* Cu3Hf3Ni2 in P-62m: DFT (r2SCAN) average volume per atom 15.3 Å³/atom
* YCr4Al8 in I4/mmm: DFT (r2SCAN) average volume per atom 16.2 Å³/atom
* GaPaV2O8 in Cmmm: DFT (r2SCAN) average volume per atom 11.2 Å³/atom
* AgBr8Ce2 in C2/m: r2SCAN+rVV10 average volume per atom 29.7 Å³/atom
* BaIrAl6 in P4/mmm: DFT (r2SCAN) average volume per atom 20.5 Å³/atom
* C10H8Cl2F4Hg2O2 in P-1: r2SCAN+rVV10 average volume per atom 12.2 Å³/atom
* AgHgBr6 in P-1: r2SCAN+rVV10 average volume per atom 31.6 Å³/atom
* Rh4Sn3Sr2Y in P-4m2: DFT (r2SCAN) average volume per atom 22.9 Å³/atom
* Y5MgGa4 in P4/mmm: DFT (r2SCAN) average volume per atom 23.6 Å³/atom
* B3IrTa in Cmcm: DFT (r2SCAN) average volume per atom 9.5 Å³/atom
* LaHPo in P-6m2: DFT (r2SCAN) average volume per atom 24.3 Å³/atom
* Mg5Sc2Zn in Amm2: DFT (r2SCAN) average volume per atom 21.4 Å³/atom
* RbKAgF6 in Cm: DFT (r2SCAN) average volume per atom 15.7 Å³/atom
* BaCa2PdSr in P4/mmm: DFT (r2SCAN) average volume per atom 41.6 Å³/atom
* Nb2In in I4/mmm: DFT (r2SCAN) average volume per atom 19.4 Å³/atom
* ILuTe in P3m1: r2SCAN+rVV10 average volume per atom 35.9 Å³/atom